{"formula": "InAs (F-43m) with Se on 3.7% of the As sites (6.6×10²⁰ cm⁻³)", "case": "periodic array of neutral dopants, at the undoped r2SCAN+rVV10 lattice, no spin-orbit coupling", "xc": "LAK on r2SCAN geometries", "remark": "not checked against measurements", "zone-folding-corrected Fermi velocity ratio vF(doped)/vF(undoped band)": 0.98, "retained spectral weight (unfolded band, Fermi surface) [%]": 93, "site-projected band weight on Se (Fermi surface) [%]": 2.5, "percentage contribution of the replaced atom to the undoped band at the Fermi level [%]": 1.4}